PBEsol gives WMoRuPt (Pmmm, No. 47) a N(E) within ~0.2 eV of E_F of 0.570 states/eV per atom, a mean Fermi velocity ⟨v_F⟩ of 5.804 10⁵ m/s, a Hill shear modulus of 177.9 GPa, a VRH Young's modulus of 450.6 GPa, an unscreened plasma energy averaged over polarisation directions of 6.419 eV and a direction-averaged ρλ of 8.128 10⁻¹⁶ Ω m².